Simulation summary

manganese distannide (MnSn2) (I4/mcm) by r2SCAN (remark: doubtful) -> enthalpy of formation 0.0 eV per atom [experiment: formation enthalpy -27.4 kJ/mol (tetragonal, 298 K)]
Zr2HgGa (P4/mmm), in the unit cell of Zr2HgAl by TM -> density of states within about 0.2 eV of the Fermi energy 0.728 states/eV per atom, mean magnitude of the group velocity on the Fermi surface 4.023 10⁵ m/s
Ta2Fe3Co (P63/mmc) by PBEsol -> volume per atom 12 Å³ per atom
PdIn5 (P4/mmm), +1.5% uniaxial deformation along [110] by HSE06 -> density of states within about 0.2 eV of the Fermi energy 0.362 states/eV per atom
Ca2AsI (P3m1), under +3.38% shear between [0001] and [1-100] by PET-MAD-S 1.6 (machine-learned potential) -> strain energy -0.586 meV/atom, stress in shear -0.115 GPa
VTeS (P2/m), ferromagnetic (001) planes stacked antiferromagnetically by LDA -> density of states within about 0.4 eV of the Fermi energy 0.707 states/eV per atom, maximum local spin moment 1.149 μ_B
In2Al4N3P3 (Cm) by optPBE-vdW (remark: doubtful: it includes the strain energy of another functional's geometry) -> enthalpy of formation -0.6 eV per atom
Au2GaSb2 (Cmc21) by SevenNet-l3i5 (machine-learned potential) -> volume per atom 25 Å³ per atom
Be8CoIrAl2 (P-4m2), at a pressure of 1.5 GPa by HSE06 -> unit cell dimension a 4.234 Å, length of lattice vector c 11.97 Å, crystal density 5.838 g/cm3, mean nearest-neighbour distance 2.217 Å, shortest Ir–neighbor distance in the first coordination shell 2.480 Å, maximum first-shell Ir–neighbour separation r_max 2.626 Å
Ca3SeTe2 (P-3m1) by LDA (remark: without LO-TO splitting) -> highest Γ-point phonon frequency 247 cm-1
H4NiNBr3 (P63) by PBEsol (remark: doubtful) -> electron band mass 2.78 m_0
ordered Cd0.6Hg0.4S0.8Te0.2 (Imm2) by TPSS (remark: doubtful: it includes the strain energy of another functional's geometry) -> enthalpy of formation -0.4 eV per atom